Simulation summary

Task: estimate the r²SCAN result for SrPd$_{3}$B [I4mm].
Answer: average interband contribution to Im(ε) in the 800–2500 nm range 20

Task: estimate the r²SCAN result for Y$_{2}$MgRh$_{4}$Ge$_{3}$ [P$\bar{4}$m2].
Answer: average interband contribution to Im(ε) in the 800–2500 nm range 33

Q: What does r²SCAN give for TiIr [Amm2]?
A: The average interband contribution to Im(ε) in the 800–2500 nm range is 36.

Task: estimate the r²SCAN result for LaAuAl$_{6}$ [P4/mmm].
Answer: average interband contribution to Im(ε) in the 800–2500 nm range 41

Q: What does r²SCAN give for Eu$_{2}$PdSi$_{3}$ [P6/mmm]?
A: The average interband contribution to Im(ε) in the 800–2500 nm range is 21.

Q: What does r²SCAN give for Pt$_{4}$GaSn [P4/mmm]?
A: The average interband contribution to Im(ε) in the 800–2500 nm range is 14.

Task: estimate the r²SCAN result for AgSnTeS4 [Imma].
Answer: average interband contribution to Im(ε) in the 800–2500 nm range 5.3

Q: What does r²SCAN give for Y$_{4}$Rh$_{2}$InGe$_{4}$ [C2/m]?
A: The average interband contribution to Im(ε) in the 800–2500 nm range is 25.

Task: estimate the r²SCAN result for RhPt$_{2}$Ag [P4/mmm].
Answer: average interband contribution to Im(ε) in the 800–2500 nm range 62

Q: What does r2SCAN+rVV10 give for Y$_{5}$ZrSb$_{6}$ [C2/m]?
A: The average interband contribution to Im(ε) in the 800–2500 nm range is 8.3.

Task: estimate the r²SCAN result for Na$_{2}$ZnSn$_{3}$ [Cm].
Answer: average interband contribution to Im(ε) in the 800–2500 nm range 22

Task: estimate the r²SCAN result for Pd$_{5}$ZnIn$_{2}$ [Pbam].
Answer: average interband contribution to Im(ε) in the 800–2500 nm range 52

Task: estimate the r²SCAN result for MnNi$_{4}$Pt$_{4}$ [I4/mmm].
Answer: average interband contribution to Im(ε) in the 800–2500 nm range 45

Task: estimate the r2SCAN+rVV10 result for La$_{4}$Sb$_{2}$O [I4/mmm].
Answer: average interband contribution to Im(ε) in the 800–2500 nm range 22

Task: estimate the r²SCAN result for Y$_{2}$CBi [R$\bar{3}$m].
Answer: average interband contribution to Im(ε) in the 800–2500 nm range 20

Q: What does r²SCAN give for LiYCu$_{2}$P$_{2}$ [P$\bar{3}$m1]?
A: The average interband contribution to Im(ε) in the 800–2500 nm range is 10.

Task: estimate the r²SCAN result for CaPd$_{9}$Sn$_{2}$ [P4/mmm].
Answer: average interband contribution to Im(ε) in the 800–2500 nm range 44

Q: What does r²SCAN give for SrCu$_{2}$P$_{4}$ [I4/mmm]?
A: The average interband contribution to Im(ε) in the 800–2500 nm range is 15.

Task: estimate the r²SCAN result for LaRu$_{2}$RhB$_{2}$ [Cmmm].
Answer: average interband contribution to Im(ε) in the 800–2500 nm range 29

Task: estimate the r²SCAN result for NiRh$_{4}$Ga$_{5}$ [P4/mmm].
Answer: average interband contribution to Im(ε) in the 800–2500 nm range 28

Task: estimate the r²SCAN result for LaZrNi$_{2}$As$_{2}$ [P$\bar{3}$m1].
Answer: average interband contribution to Im(ε) in the 800–2500 nm range 18

Task: estimate the r²SCAN result for Mg15Bi [P-6m2].
Answer: average interband contribution to Im(ε) in the 800–2500 nm range 80

Q: What does r²SCAN give for Ba$_{2}$Pd$_{6}$SiSb [R$\bar{3}$m]?
A: The average interband contribution to Im(ε) in the 800–2500 nm range is 21.

Task: estimate the r²SCAN result for Hf$_{2}$ZrPt$_{9}$ [P4/mmm].
Answer: average interband contribution to Im(ε) in the 800–2500 nm range 9.4